Calculated properties

Crystal & Symmetry & Case & Theory & Remark & Result \\
\hline
PbNb$_2$O$_2$F$_8$ & P-1 & - & r2SCAN+rVV10 & doubtful & effective mass of electrons 4.13 mₑ \\
Cu$_3$AgZn$_2$Si$_2$Te$_8$ & C2 & under biaxial strain of +1% in the (010) plane, other dimensions fixed & GLLB-SC & - & calculated E$_{gap}$ 0.67 eV \\
TiCo$_2$As$_2$ & P-3m1 & +0.5% uniaxial strain parallel to [1-100] & MACE-MPA-0 (machine-learned potential) & - & atomic volume 15.0 A^3/atom \\
CsTcCl6 & R-3m & - & PET-MAD-S 1.6 (machine-learned potential) & - & ΔE$_f$ -1.16 eV/atom \\